DFT results

ZrMo2Se8 (No. 164) was studied in PBEsol+DMFT, where its calculated band gap equals 0.30 eV. Within hybrid DFT (HSE06), CoRhAs2 (No. 11) is found to have a calculated band gap of 0.00 eV. Within hybrid DFT (HSE06), Lu2Pt3PdGa2 (P3m1) is found to have a calculated band gap of 0.00 eV. MnB4 (Pnnm) (+2.25% uniaxial strain along [100], other dimensions held) was studied in PBEsol+DMFT, where its calculated band gap equals 0.00 eV.